Simulation summary

With r²SCAN+rVV10, we obtain for NaNpSn2Cl8 in P-1 a magnetisation of 0.13 T.

With r²SCAN+U, we obtain for Ce4MoO10 in R-3m a magnetisation of 0.12 T.

With r2SCAN meta-GGA, we obtain for Heusler TiMnCo2 in Fm-3m a magnetisation of 1.17 T and a spin polarisation at Fermi level of 84 %.

Calculations on Na2CrSiO4(CO3) in P21/m with r²SCAN+U yield a magnetisation of 0.16 T.

Calculations on Fr3NpF6 in C2/m with r2SCAN meta-GGA yield a magnetisation of 0.18 T.

With r²SCAN+rVV10, we obtain for PbIn2PaBr8 in P2/m a magnetisation of 0.026 T.

With r2SCAN meta-GGA, we obtain for SrPd2O4 in I41/a a magnetisation of 0.25 T and a spin polarisation at Fermi level of -84 %.

Calculations on NbCo4Pt in F-43m with r2SCAN meta-GGA yield a magnetisation of 1.02 T and a spin polarisation at Fermi level of -68 %.